HSE gives MoZn in Fd-3m a calculated VBM–CBM gap of 0.00 eV. r²SCAN gives the (121) surface of ScRhO3 in Pnma an E_vac − E_VBM of 5.50 eV. r2SCAN+rVV10 gives the (11-1) facet of Li2Sn2S3 (lithium tin sulfide) in C2/c, No. 15 an E_vac − E_VBM of 4.41 eV. r²SCAN predicts that GaSi64 (gallium silicide) in P-43m, No. 215 (remark: with most of the surface rearranged) has an elongation of the equilibrium morphology of 1, an equilibrium crystal shape (ECS) flatness of 1, an area-weighted mean surface energy from the Wulff construction of 1.384 J/m^2, a formation energy of a 5 nm nanoparticle of 0.263 eV atom⁻¹ and an ECS sphericity of 0.97. r²SCAN predicts that Zn17W18TcN36 (zinc tungsten technetium nitride) in Cm, No. 8 has a V/N of 9.9 Å^3/atom. r2SCAN+rVV10 gives SnSe3 in P21/m a mass density of 5.35 g/cc, a decomposition energy (negative if stable) of 158 meV/atom and a crystal binding energy relative to isolated atoms of 3.07 eV atom⁻¹. GGA-PBEsol gives LiV2N3 (lithium vanadium nitride) in Cmcm, No. 63 a V/N of 9.9 Å^3/atom. r²SCAN predicts that C7PSi4V20(112) in Cmm2, No. 35 has a specific surface energy of 2.85 J/m^2.